beta-Ga2O3 (space group C2/m, no. 12), interstitial aluminum atom, defect charge of +3
functional: DFT-r2SCAN
on-site force constant of Al along the softest direction: 18.6 eV/Å²
Al self-force constant in the principal direction of intermediate stiffness: 22.0 eV/Å²
maximum principal value of the onsite force-constant tensor Φii of the aluminum atom: 24.7 eV/Å²